With B2GP-PLYP-D3(BJ)//ωB97X-D3(BJ), we obtain for cleavage of the GeCl₂I–Cl bond in gas-phase GeCl₃I (remark: not checked against measurements) a bond dissociation energy at 0 K of 3.64 eV.